At the r²SCAN on HSE06 geometries level, a substitutional gold atom adjacent to the fluorine interstitial in diamond cubic Si (charge +1, spin 1/2, about Cs symmetry, nucleus: Si with 4 Si at 2.34 to 2.35 Å, 3.72 Å from the atom with the most spin) (remark: the isotropic part lacks core polarization) shows an isotropic ²⁹Si hyperfine coupling a of -41.3 MHz and an axial ²⁹Si hyperfine coupling b (A∥ = a + 2b) of -6.83 MHz.